According to r2SCAN+rVV10, a sheet of TaMoS4 (space group Pmmn) (1 layer) has an E_f of -1.08 eV/atom.
According to GGA-PBEsol, the (001) surface of Cr1 Si1 (space group P213) (6.8 Å thick film) (remark: doubtful) has a density of states within about 0.2 eV of the Fermi energy of 0.897 states/eV per atom.
At the GGA-PBEsol level, neutral V_N (next to 4 Hf and 2 Zr) in Hf1 N2 Zr1 (space group P4/mmm) (biaxially strained by -0.8% in the (001) plane, cell of 32 atoms) shows a density of states within about 0.4 eV of the Fermi energy of 0.330 states/eV per atom.
According to GGA-PBEsol, the (11-20) surface of CaCdAsBr (space group P-6m2) (7.2 Å film) has a calculated direct band gap of 1.709 eV.